Within r²SCAN+rVV10, K3InBr2Cl2 [Cmmm] is found to have a formation enthalpy of -1.79 eV per atom. Within r²SCAN, LiBF₄ [I4₁/amd] is found to have a formation enthalpy of -3.14 eV per atom. As measured, LiBF4 (P3121) has a formation enthalpy of -1838.4 kJ/mol (298 K). Ho₂O₂(CN₂) [P-3m1] was studied in r²SCAN, where its formation enthalpy equals -2.45 eV per atom. the lanthanum cerium oxide La₂CeO₅ [R-3m] was studied in r²SCAN, where its formation enthalpy equals -3.69 eV per atom. Within r²SCAN+rVV10, ordered CsZnAs₀.₅P₀.₅ [P-6m2] is found to have a formation enthalpy of -0.55 eV per atom. the strontium yttrium sulfide SrYS₂ [P6₃/mmc] was studied in r²SCAN, where its formation enthalpy equals -2.29 eV per atom. Within r²SCAN, CuGaGe2P4 [I-4] is found to have a formation enthalpy of -0.25 eV per atom. Within r²SCAN, MgRh6P4 [P-6m2] (no spin) is found to have a formation enthalpy of -0.81 eV per atom. Within r²SCAN+rVV10, the sodium oxide Na₂O₂ [R-3] is found to have a formation enthalpy of -1.11 eV per atom. Experimentally, Na2O2 (P-62m) has a formation enthalpy of -510.9 kJ/mol, or -1.324 eV/atom (298 K). Within r²SCAN, PtPb₄ intermetallic [P4/nbm] is found to have a formation enthalpy of -0.17 eV per atom. Within r²SCAN, the yttrium zinc phosphide Y₂Zn₃P₄ [P2₁/m] is found to have a formation enthalpy of -0.96 eV per atom. SrGa [Cmcm] was studied in r²SCAN, where its formation enthalpy equals -0.48 eV per atom. the palladium platinum zinc selenide Pd₄PtZnSe [P4/mmm] was studied in r²SCAN, where its formation enthalpy equals -0.34 eV per atom. Within r²SCAN+rVV10, the indium chromium sulfide InCrS₂ [Cm] is found to have a formation enthalpy of -0.80 eV per atom. Na3OBr [Pm-3m] was studied in r²SCAN+rVV10, where its formation enthalpy equals -1.57 eV per atom. ordered AlI₁.₅Br₁.₅ [P31m] was studied in rev-vdW-DF2, where its formation enthalpy equals -0.85 eV per atom. Within r²SCAN+rVV10, Lu₂O₂(SO₄) [I-42m] is found to have a formation enthalpy of -2.90 eV per atom. the vanadium oxide V₂O₅ [P1] was studied in r²SCAN, where its formation enthalpy equals -2.44 eV per atom. Experimentally, V2O5 (orthorhombic, Pmmn) has a formation enthalpy of -2.296 eV/atom (298 K). Within r²SCAN, VNiPt intermetallic [Imm2] is found to have a formation enthalpy of -0.45 eV per atom. AgCdAl₈ intermetallic [P4mm] was studied in r²SCAN, where its formation enthalpy equals 0.02 eV per atom. Within r²SCAN, the beryllium sulfide BeS₂ [I-42d] is found to have a formation enthalpy of -0.59 eV per atom. Within r²SCAN, TaH [P6222] is found to have a formation enthalpy of 0.03 eV per atom. Within r²SCAN+rVV10, MoTc₄ intermetallic [P-3m1] is found to have a formation enthalpy of 0.09 eV per atom. Within GGA-PBEsol, LaPd7B2 [P-6m2] is found to have a formation enthalpy of -0.27 eV per atom. Within r²SCAN, Ba(N3)Br [P21/m] is found to have a formation enthalpy of -0.94 eV per atom. Within r²SCAN+rVV10, the copper gold thorium telluride CuAuThTe₃ [Cmcm] is found to have a formation enthalpy of -0.61 eV per atom. SrAuSi3 [I4mm] was studied in r²SCAN, where its formation enthalpy equals -0.38 eV per atom. Within GGA-PBE, Ta4AlC5 [I4/m] is found to have a formation enthalpy of -0.43 eV per atom. Within r²SCAN, the potassium rhodium germanide K₃RhGe [P4/nmm] is found to have a formation enthalpy of -0.27 eV per atom. Within HSE06, CaZnPCl [P6₃mc] is found to have a formation enthalpy of -1.37 eV per atom. the cesium barium fluoride CsBaF₃ [R-3] was studied in r²SCAN, where its formation enthalpy equals -3.57 eV per atom. Within r²SCAN+rVV10, the magnesium titanium nickel antimonide MgTiNi₂Sb₂ [I-42d] is found to have a formation enthalpy of -0.62 eV per atom.